Simulation summary

Crystal, Symmetry, System, observed, Functional, Remark, Result
CoAg, "P-3m1, No. 164", "substitutional Cd impurity at the Ag site (CdAg) (site 3 of 3), 4.17% Cd substitution", -, r2SCAN, "doubtful: the cells may differ in a second way, such as a distortion that only some of them made, so their differences needn't come from the stated change", mean density of states in a window of roughly ±0.4 eV centred on EF 0.646 states/eV per atom; spin polarisation near the Fermi level -57.07 %; total magnetic moment per cell 46.12 μ_B; maximum local spin moment 2.091 μ_B
Pb4SnTe5(1 0 0) slab, "Immm, No. 71", film thickness 4.5 Å, "Pb0.8Sn0.2Te (alloy, Fm-3m): band gap = 0.21 eV (300 K, p-type, electrolyte contact, near-surface region, capacitance-voltage extrapolation)", HSE06, -, calculated minimum direct band gap 1.582 eV